Simulation summary

Sb_{Ge} (site 2 of 3) in ordered Sn0.25Ge0.75 (P-3m1) (1 in every 24 substituted) was studied in DFT (r2SCAN) (remark: doubtful), where its substitution energy equals 0.48 eV.

Within DFT-PBE, Sn_{Pb} in rock-salt PbSe (1 in every 16 substituted) (remark: doubtful) is found to have a substitution energy of 0.37 eV.

Ga_{Ge} (next to 1 S and 2 Se) in SnGe3SSe3 (Pm) (1 in every 12 substituted) was studied in SevenNet-l3i5 (machine-learned potential) (remark: doubtful: it includes the strain energy of another functional's geometry), where its substitution energy equals -0.14 eV.

N_{S} (next to 3 Pt) in PtSnS2Se2 (P3m1) (1 in every 8 substituted) was studied in revTPSS (remark: doubtful: it includes the strain energy of another functional's geometry), where its substitution energy equals 3.38 eV.

Within DFT (LDA), Sn substituting for Al (next to 1 As and 3 P) in Ga3Al2P3As2 (Cm) (1 in 6) (remark: doubtful: it includes the strain energy of another functional's geometry) is found to have a substitution energy of 2.11 eV.

Within PBE+D3(BJ), P_{S} in ordered SnS0.5Se1.5 (P3m1) (1 in every 4 substituted) (remark: doubtful) is found to have a substitution energy of 1.69 eV.

As_{Ge} (site 1 of 2) in ordered TiGe0.5Si1.5 (P2) (1 in every 6 substituted) was studied in DFT-PBEsol, where its substitution energy equals -0.31 eV.

Hf_{Zr} in InZr2N MAX phase (1 in every 16 substituted) was studied in MACE-MPA-0 (machine-learned potential), where its substitution energy equals 0.09 eV.

B_{Si} (site 2 of 3) in ordered Sn0.4Si0.6C (R3m) (1 in every 9 substituted) was studied in MACE-MPA-0+D3(BJ) (machine-learned potential), where its substitution energy equals 1.87 eV.

Within DFT-PBEsol, Au substituting for Ag in B11 TiAg (P4/nmm) (1 in 16) is found to have a substitution energy of -0.63 eV.

S_{P} in ordered AlP0.2As0.8 (R3m) (1 in every 4 substituted) was studied in WC (remark: doubtful: it includes the strain energy of another functional's geometry), where its substitution energy equals 0.17 eV.

Within DFT-PBE, Zn substituting for Li in LiAuS (Fddd) (1 in 8) is found to have a substitution energy of 2.82 eV.

Fe_{Ga} (site 1 of 2) in ordered In0.5Ga0.5Se (P3m1) (1 in every 8 substituted) was studied in DFT (LDA) (remark: doubtful: it includes the strain energy of another functional's geometry), where its substitution energy equals 2.18 eV.

Au_{Cu} (site 3 of 3) in eta2-CuAl (C2/m) (1 in every 15 substituted) was studied in DFT (r2SCAN), where its substitution energy equals 0.00 eV.

Within PET-MAD-S 1.6 (machine-learned potential), Br_{Se} (site 2 of 4) in Hf3WSe8 (Pmm2) (1 in every 16 substituted) (remark: doubtful: it includes the strain energy of another functional's geometry) is found to have a substitution energy of -0.59 eV.

Hf_{Nb} in NbSi2 (P3112) (1 in every 9 substituted) was studied in PET-OMat-S (machine-learned potential), where its substitution energy equals 0.32 eV.

Within PW91, Sn_{Al} in alpha-Al3Y (1 in every 18 substituted) (remark: doubtful: it includes the strain energy of another functional's geometry) is found to have a substitution energy of 0.23 eV.

Within r²SCAN+D3(BJ), a substitutional vanadium impurity at the W site (next to 5 S and 1 Te) in ordered WS1.25Te0.75 (Cm) (1 in every 8 substituted) is found to have a substitution energy of -0.45 eV.

Within MACE-MPA-0 (machine-learned potential), Bi_{Se} (site 2 of 3) in ordered CdS0.25Se0.75 (P3m1) (1 in every 12 substituted) is found to have a substitution energy of 2.02 eV.

Sb_{Si} in B27 TiSi (1 in every 16 substituted) was studied in PET-OMAD-S (machine-learned potential), where its substitution energy equals 1.88 eV.

Within DFT-PBEsol, Zn substituting for In in Cu2GaInO4 (P-3m1) (1 in 4) is found to have a substitution energy of 0.65 eV.

Within DFT-PBE, As_{Sb} in Al2Ga2P3Sb (R3m) (1 in every 4 substituted) (remark: doubtful: it includes the strain energy of another functional's geometry) is found to have a substitution energy of -0.96 eV.

Within DFT (r2SCAN), N substituting for O in Al2O3 (R-3) (1 in 24) is found to have a substitution energy of 5.60 eV.

Ru substituting for Ni in CoPdNiSi6 (P3m1) (1 in 4) was studied in DFT (r2SCAN), where its substitution energy equals -0.16 eV.

A substitutional vanadium impurity at the Ti site in ordered Hf0.5Ti0.5C (P4/mmm) (1 in every 8 substituted) was studied in DFT-PBEsol, where its substitution energy equals 1.16 eV.

Within SevenNet-0 (machine-learned potential), P substituting for Si (site 1 of 3) in GeSi5 (I-4m2) (1 in 25) is found to have a substitution energy of -0.12 eV.

Within DFT (r2SCAN), Bi substituting for Zn in Mg2CdZnO4 (Pmm2) (1 in 4) is found to have a substitution energy of 3.56 eV.

N_{O} in rock-salt ZnO (1 in every 16 substituted) was studied in SevenNet-0 (machine-learned potential), where its substitution energy equals 3.89 eV.

Within DFT (r2SCAN), Na_{Li} in AgLiCl2 (C2/m) (1 in every 8 substituted) (remark: doubtful: it includes the strain energy of another functional's geometry) is found to have a substitution energy of -0.07 eV.

Al_{Si} in SnMg2SiO6 (R3) (1 in every 4 substituted) was studied in DFT-PBE, where its substitution energy equals 1.53 eV.

Within DFT (r2SCAN), F substituting for O (next to 6 Zn) in MgZn3O4 (R-3m) (1 in 16) (remark: doubtful: it includes the strain energy of another functional's geometry) is found to have a substitution energy of 0.92 eV.

Within SevenNet-0 (machine-learned potential), S_{N} (site 1 of 2) in β-Si3N4 (1 in every 16 substituted) is found to have a substitution energy of 3.33 eV.